{"formula": "Ge2S3Se", "case": "two-dimensional structure", "xc": "DFT-PBEsol", "remark": "doubtful", "ionization potential [eV]": 5.8}